TiSi₂ [I4/mmm]
functional: DFT (PBEsol)
lowest optical phonon at the zone centre (negative if imaginary): 254.9 cm⁻¹